| Crystal | Symmetry | Case | Theory | Remark | Surface energy [J/m2] |
|---|---|---|---|---|---|
| CaScSe2 | R-3m | (10-10) surface, 6.8 Å film | r2SCAN+SOC | doubtful: it includes the strain energy of another functional's geometry | 1.08 |
| RuIr2Cu2Al4(100) | I-4m2, tetragonal | 4.0 Å film | PBEsol | - | 1.17 |
| Ba2Sr6Au(111) | Fm-3m, cubic | 7.0 Å film | r2SCAN+SOC | - | 0.32 |
| La2PtGa | P21/m | (010) surface, 6.5 Å film | HSE06 | doubtful: it includes the strain energy of another functional's geometry | 0.95 |
| Ba5Ga2Bi5(110) | C2/m, monoclinic | 9.0 Å film | LDA | doubtful: it includes the strain energy of another functional's geometry | 0.67 |
| CdAlSbSe(11-20) | R3m, rhombohedral | 19.5 Å film | PET-OMAD-S (machine-learned potential) | - | 0.44 |
| ScTiPd2(110) | P4/mmm, tetragonal | 8.9 Å film | LDA | doubtful: it includes the strain energy of another functional's geometry | 1.55 |
| Sr3PbTe4 | P4/mmm | (110) surface, 6.6 Å film | PET-OMAD-S (machine-learned potential) | - | 0.25 |
| Mg2Y3Sc(101) | P4/mmm, tetragonal | 7.0 Å film | HSE06 | doubtful: it includes the strain energy of another functional's geometry | 1.02 |
| LaZnSi(11-20) | P63/mmc, hexagonal | 8.3 Å film | HSE12s | doubtful: it includes the strain energy of another functional's geometry | 1.34 |
| LaSc5Zn4 | P4/mmm | (110) surface, 4.7 Å film | MACE-MPA-0 (machine-learned potential) | - | 1.07 |
| Ti5Ru4Rh | P4/mmm | (110) surface, 6.5 Å film | PBEsol | - | 2.66 |
| AgCu5(010) | Amm2, orthorhombic | 7.9 Å film | PBEsol | - | 1.62 |
| Pt2Cu(001) | I4/mmm, tetragonal | 5.6 Å film | r2SCAN+SOC | - | 2.06 |
| PtCuAl3(11-20) | P3m1, trigonal | 4.2 Å film | r2SCAN | - | 1.39 |
| Sc3Rh4Zn | R-3m | (10-10) surface, 6.4 Å film | HSE06 | doubtful: it includes the strain energy of another functional's geometry | 2.00 |
| CsMnBiCl6(11-20) | P312, trigonal | 3.4 Å film | r2SCAN | - | 0.18 |
| TiTe4 | P4/mcc | (110) surface, 9.1 Å film | r2SCAN+SOC | doubtful: it includes the strain energy of another functional's geometry | 0.09 |
| Rb3Li2I5(010) | Immm, orthorhombic | 9.1 Å film | HISS | doubtful: it includes the strain energy of another functional's geometry | 0.10 |
| InGa3N2Sb2(11-20) | R3m, rhombohedral | 3.8 Å film | HSE06 | doubtful: it includes the strain energy of another functional's geometry | 0.01 |
| La2PTe(11-20) | R3m, rhombohedral | 8.5 Å film | PET-OMat-S (machine-learned potential) | - | 0.85 |
| CaAs2(010) | P21/m, monoclinic | 3.8 Å film | BLYP+D3(BJ) | doubtful: it includes the strain energy of another functional's geometry | 1.01 |
| HfFeGe | I4/mmm | (100) surface, 3.7 Å film | PBEsol+SOC | - | 2.29 |
| La3BiS2(11-20) | P-3m1, trigonal | 6.4 Å film | PET-OMAD-S (machine-learned potential) | - | 0.75 |